DFT results

Compound, Space group, Theory, Theoretical energy band gap [eV]
cesium silver titanium telluride (Cs2Ag2TiTe4), "P42/mcm, no. 132", HSE06 hybrid DFT, 1.5
CaMgSi2N4, "Pc, no. 7", HSE06 hybrid DFT, 4.8
HfH2TeO6, P1, HSE06 hybrid DFT, 4.8
Ba12SrO6(O2)7, "I4mm, no. 107", HSE06 hybrid DFT, 2.7
calcium bismuth oxide (CaBi2O6), "P-31m, no. 162", r2SCAN meta-GGA, 1.6
copper magnesium gallium selenide (CuMg2GaSe4), "I-42m, no. 121", HSE06 hybrid DFT, 2.2
yttrium gallium telluride (Y5GaTe5), "C2/m, no. 12", HSE06 hybrid DFT, 0.0
MgScZr3CN4, "Imm2, no. 44", r2SCAN meta-GGA, 0.0